First-principles data

Y2Si2O7 in P21/m, H substituting for O (site 5 of 5), 1 in 28 by DFT-HSE06 → unit-cell parameter a 5.040 Å, length of lattice vector b 8.049 Å, cell length c 7.347 Å, average distance from the dopant site to its nearest neighbor 1.746 Å, atomic volume change ΔΩ/Ω0 -0.351 %
Sb2AsS2 in C2/m, monoclinic, Bi(As) center, substituted fraction x = 1/6 by r²SCAN+D3(BJ) → unit-cell parameter a 11.01 Å, length of lattice vector b 3.973 Å, cell length c 12.66 Å, average nearest-neighbor distance at the 3-coordinate dopant site 2.858 Å, atomic volume change ΔΩ/Ω0 2.528 %
InPt8Ca3 in R3m, rhombohedral, Zn(In) center, substituted fraction x = 1/4 by DFT-r2SCAN → unit-cell parameter a 5.386 Å, cell length c 26.36 Å, average nearest-neighbor distance at the 16-coordinate dopant site 3.163 Å, atomic volume change ΔΩ/Ω0 -0.325 %
ordered Ta0.5Nb0.5Mo2P3 in P-6m2, hexagonal, As(P) center (next to 3 Mo and 3 Ta), substituted fraction x = 1/18 by DFT-r2SCAN → unit-cell parameter a 3.266 Å, cell length c 19.45 Å, average nearest-neighbor distance at the 6-coordinate dopant site 2.552 Å, atomic volume change ΔΩ/Ω0 0.603 %
Mg8Ga in I4/mmm, Si substituting for Ga, 1 in 8 by DFT-r2SCAN → unit-cell parameter a 9.386 Å, cell length c 4.388 Å, average nearest-neighbor distance at the 12-coordinate dopant site 3.062 Å, atomic volume change ΔΩ/Ω0 -0.258 %
W5Ta3 in Im-3m, cubic, Zr(Ta) center, substituted fraction x = 1/12 by DFT-r2SCAN → unit-cell parameter a 6.432 Å, average nearest-neighbor distance at the 8-coordinate dopant site 2.813 Å, atomic volume change ΔΩ/Ω0 0.593 %
ordered Zr0.5Ti0.5N in C2/m, monoclinic by DFT-r2SCAN → unit-cell parameter a 10.38 Å, length of lattice vector b 3.133 Å, cell length c 5.444 Å, mass per unit volume 6.362 g/cm3, average nearest-neighbor distance 2.161 Å, conventional unit cell angle β 99.97 degrees
Ga4AlAsSb4 in R3m, In substituting for Al, 1 in 4 by DFT-r2SCAN → unit-cell parameter a 4.296 Å, cell length c 52.62 Å, average nearest-neighbor distance at the 4-coordinate dopant site 2.766 Å, atomic volume change ΔΩ/Ω0 0.946 %
Fe3Ge in Pm-3m, Bi substituting for Fe, 4.17% Bi by DFT-r2SCAN → unit-cell parameter a 3.726 Å, average nearest-neighbor distance at the 12-coordinate dopant site 2.779 Å, atomic volume change ΔΩ/Ω0 4.965 %
NbLaBa2O6 in I4/m, tetragonal by DFT-PBEsol → unit-cell parameter a 6.022 Å, cell length c 8.714 Å
ZrTl2Br6 in R-3, rhombohedral by r²SCAN+rVV10 → unit-cell parameter a 7.476 Å, cell length c 17.76 Å, mass per unit volume 5.677 g/cm3, average nearest-neighbor distance 2.785 Å, mean bond length at the Tl site for 9-fold coordination 3.570 Å
Ga6PAs5 in Pm, Sn substituting for Ga (site 3 of 6), 1 in 12 by DFT-r2SCAN → unit-cell parameter a 6.992 Å, length of lattice vector b 4.038 Å, cell length c 9.853 Å, average nearest-neighbor distance at the 4-coordinate dopant site 2.603 Å, atomic volume change ΔΩ/Ω0 3.915 %
MgPt3O8 in R-3m by r²SCAN+D3(BJ) → unit-cell parameter a 6.173 Å, cell length c 12.74 Å, mass per unit volume 8.738 g/cm3, average nearest-neighbor distance 1.994 Å, mean layer spacing 4.247 Å
ordered Si0.5Ge0.25Sn0.25 in R-3m, rhombohedral, In(Si) center (next to 1 Si and 3 Sn), substituted fraction x = 1/16 by DFT-r2SCAN → unit-cell parameter a 4.093 Å, cell length c 40.76 Å, average nearest-neighbor distance at the 4-coordinate dopant site 2.652 Å, atomic volume change ΔΩ/Ω0 1.482 %
Ti3VO8 in Immm by DFT-PBEsol → unit-cell parameter a 5.824 Å, length of lattice vector b 6.456 Å, cell length c 6.485 Å
Al4PtCo2Ru in R-3m, rhombohedral by DFT-r2SCAN → unit-cell parameter a 4.138 Å, cell length c 20.30 Å
Cu4HfY in P4/mmm, tetragonal, Ag(Cu) center (10-fold site), 6.25% Ag doping by DFT-r2SCAN → unit-cell parameter a 3.367 Å, cell length c 8.645 Å, average nearest-neighbor distance at the 10-coordinate dopant site 2.815 Å, atomic volume change ΔΩ/Ω0 1.579 %
Pt7In in Fm-3m by DFT-r2SCAN → unit-cell parameter a 7.952 Å
ZrNbW4 in F-43m, Sc substituting for Zr, 1 in 4 by DFT-r2SCAN → unit-cell parameter a 7.547 Å, average nearest-neighbor distance at the 16-coordinate dopant site 3.156 Å, atomic volume change ΔΩ/Ω0 -0.247 %
Pd3IrGe2Si2 in Pm, monoclinic, As(Ge) center (site 2 of 2), 12.5% As doping by DFT-r2SCAN → unit-cell parameter a 5.613 Å, length of lattice vector b 3.531 Å, cell length c 6.196 Å, average nearest-neighbor distance at the 8-coordinate dopant site 2.662 Å, atomic volume change ΔΩ/Ω0 0.371 %
ordered Zr0.5Ti0.5Se2 in C2/m, monoclinic by r²SCAN+D3(BJ) → unit-cell parameter a 13.74 Å, length of lattice vector b 3.670 Å, cell length c 6.359 Å, mass per unit volume 5.305 g/cm3, average nearest-neighbor distance 2.588 Å, conventional unit cell angle β 117.4 degrees
Sc3Si5 in P31m, trigonal, Al(Si) center (6-fold site), substituted fraction x = 1/15 by DFT-r2SCAN → unit-cell parameter a 6.331 Å, cell length c 3.877 Å, average nearest-neighbor distance at the 2-coordinate dopant site 2.472 Å, atomic volume change ΔΩ/Ω0 1.021 %
Al2GaZnMg in I4mm, tetragonal, Pb(Mg) center, substituted fraction x = 1/5 by DFT-r2SCAN → unit-cell parameter a 4.028 Å, cell length c 11.31 Å, average nearest-neighbor distance at the 16-coordinate dopant site 3.305 Å, atomic volume change ΔΩ/Ω0 2.062 %
Cr3C2 in Cmcm, In substituting for Cr (site 1 of 2), 1 in 18 by DFT-r2SCAN → unit-cell parameter a 2.798 Å, length of lattice vector b 9.203 Å, cell length c 7.092 Å, average nearest-neighbor distance at the 4-coordinate dopant site 2.228 Å, atomic volume change ΔΩ/Ω0 3.587 %